First-principles data

Q: What does r2SCAN give for the (11-20) surface of KHgAs (P63/mmc) (9.0 Å film)?
A: The ⟨dNN⟩ is 2.787 Å, the separation of the film's two opposite outermost atomic planes is 7.269 Å and the minimum nearest-neighbour distance is 2.482 Å.